orthorhombic Pb₂GeTe₃ (Immm) was studied in DFT (r2SCAN) (remark: doubtful), where its hole mass (harmonic mean over directions) equals 0.100 m_e.
Within DFT-PBEsol, triclinic Ga₃AlLi₄O₈ (P1) is found to have a hole mass (harmonic mean over directions) of 1.227 m_e.
Within MS0, trigonal TlGeBiI₆ (P312) is found to have a hole mass (harmonic mean over directions) of 0.552 m_e.
SrMoO4 (I41/amd) was studied in r²SCAN-L (remark: doubtful), where its hole mass (harmonic mean over directions) equals 8.833 m_e.
monoclinic C₄H₁₀N₂S₄ (P2₁/c) was studied in r²SCAN+D3(BJ) (remark: doubtful), where its hole mass (harmonic mean over directions) equals 1.328 m_e.
triclinic As₄SeO₇ (P1̄) was studied in r²SCAN+D3(BJ), where its hole mass (harmonic mean over directions) equals 1.694 m_e.
triclinic C₂₆H₁₈Se₂ (P1̄) was studied in HSE06+D3(BJ) (remark: doubtful), where its hole mass (harmonic mean over directions) equals 3.829 m_e.
Within rev-vdW-DF2, trigonal Pt₂SrBaO₆ (P3m1) is found to have a hole mass (harmonic mean over directions) of 2.359 m_e.